Computed values

ZnGa2SeSTe2 (space group P1, #1) (-3% biaxial strain parallel to (100)) was studied in DFT-r2SCAN, where its lattice parameter a equals 5.805 angstrom, its unit-cell edge length b equals 5.622 angstrom, its length of lattice vector c equals 6.658 angstrom, its density equals 5.274 g/cc, its mean distance to the closest neighbouring atom equals 2.407 angstrom and its shortest S–neighbor distance in the first coordination shell equals 2.292 angstrom.

AuAlS2 (space group R-3m, #166) was studied in DFT-r2SCAN, where its lattice parameter a equals 3.537 angstrom, its length of lattice vector c equals 21.41 angstrom, its density equals 6.187 g/cc and its mean distance to the closest neighbouring atom equals 2.325 angstrom.

Within DFT-HSE06, Li2CdSiSe4 (space group I-4, #82) is found to have a lattice parameter a of 5.921 angstrom, a length of lattice vector c of 11.11 angstrom, a density of 4.010 g/cc and a mean distance to the closest neighbouring atom of 2.400 angstrom.

Within DFT-r2SCAN, VMo7 (space group P4/mmm, #123) is found to have a lattice parameter a of 4.423 angstrom, a length of lattice vector c of 6.269 angstrom, a density of 9.783 g/cc and a mean distance to the closest neighbouring atom of 2.707 angstrom.